YIn2BN4 (space group I4/mmm) / PET-OMAD-S (machine-learned potential) / Hill shear modulus: 54.37 GPa / Young's modulus (Voigt–Reuss–Hill average): 144.4 GPa / c11: 170.3 GPa / c12: 54.58 GPa / c13: 139.1 GPa / c33: 519.6 GPa